Simulation summary

According to rev-vdW-DF2, SiH3-covered Mo(110) (supercell area of 1.12 nm²) (remark: at best metastable in rev-vdW-DF2) has a mean formation energy per adsorbate (3.6 per nm², against SiH4(g) and H2(g)) of -2.19 eV, a mean formation energy per adsorbate (4.5 per nm², against SiH4(g) and H2(g)) of -2.16 eV, a mean formation energy per adsorbate (5.3 per nm², against SiH4(g) and H2(g)) of -2.12 eV, a mean formation energy per adsorbate (6.2 per nm², against SiH4(g) and H2(g)) of -1.96 eV and a mean formation energy per adsorbate (7.1 per nm², against SiH4(g) and H2(g)) of -1.71 eV.